compound  symmetry  method  result
In2HfMg  #123  r2SCAN meta-GGA  states at Fermi level with spin-orbit coupling 0.32 per eV per atom
Cu3Ni2Hf2  #12  r2SCAN meta-GGA  states at Fermi level with spin-orbit coupling 0.60 per eV per atom; cohesive energy with spin-orbit coupling 4.98 eV/atom
RuNiSb6  #12  r2SCAN meta-GGA  states at Fermi level with spin-orbit coupling 0.014 per eV per atom
Pt2Sr5  #15  r2SCAN meta-GGA  states at Fermi level with spin-orbit coupling 0.56 per eV per atom
Rh7La4Sb6  #229  r2SCAN meta-GGA  states at Fermi level with spin-orbit coupling 0.58 per eV per atom
ZnPtRh  #6  r2SCAN meta-GGA  states at Fermi level with spin-orbit coupling 0.68 per eV per atom; cohesive energy with spin-orbit coupling 4.29 eV/atom
BiInMg3  #63  r²SCAN+rVV10  states at Fermi level with spin-orbit coupling 0.31 per eV per atom
AuAg2S2  #139  r²SCAN+rVV10  states at Fermi level with spin-orbit coupling 0.21 per eV per atom
ThPd5Cu2  I4/mmm  r2SCAN meta-GGA  states at Fermi level with spin-orbit coupling 0.25 per eV per atom
SnRhCa  #62  r2SCAN meta-GGA  states at Fermi level with spin-orbit coupling 0.58 per eV per atom
Ir2TaLi  #225  r2SCAN meta-GGA  states at Fermi level with spin-orbit coupling 0.04 per eV per atom; cohesive energy with spin-orbit coupling 6.14 eV/atom
Au6CuMn2  #136  r2SCAN meta-GGA  states at Fermi level with spin-orbit coupling 0.31 per eV per atom
OsNiLuSi2  #119  r2SCAN meta-GGA  states at Fermi level with spin-orbit coupling 0.36 per eV per atom; cohesive energy with spin-orbit coupling 5.95 eV/atom
TaYN2  #166  r2SCAN meta-GGA  states at Fermi level with spin-orbit coupling 0.32 per eV per atom; cohesive energy with spin-orbit coupling 6.84 eV/atom
PtTh2P2  #194  r2SCAN meta-GGA  states at Fermi level with spin-orbit coupling 0.22 per eV per atom
TaSr3O6  #12  r2SCAN meta-GGA  states at Fermi level with spin-orbit coupling 0.41 per eV per atom